Computed values

With r²SCAN, we obtain for Au2Ta3N2 in #194 a computed energy gap of 0.0 eV.
With HSE, we obtain for TiTh7Ba24S56 in #38 a computed energy gap of 2.6 eV.
Measurements on Cu1.75S (alloy, orthorhombic anilite, Pnma) find an optical gap of 2.02 eV (direct-gap extrapolation, thermally evaporated film, Tauc plot). Calculations on Cu7S4 in #62 with HSE yield a computed energy gap of 0.0 eV.
As measured, AlF3 (R-3c) has a band gap of 11.0 eV (approximate value). With HSE, we obtain for alpha-aluminium trifluoride a computed energy gap of 10.5 eV.
Calculations on Ga2AuCuO4 in #187 with HSE yield a computed energy gap of 1.5 eV.
With HSE, we obtain for Cs2MgZrO4 in I-4 a computed energy gap of 5.2 eV.
With HSE, we obtain for SnGa2MgN4 in #114 a computed energy gap of 2.2 eV.
Calculations on SnRaO3 in #194 with HSE yield a computed energy gap of 3.2 eV.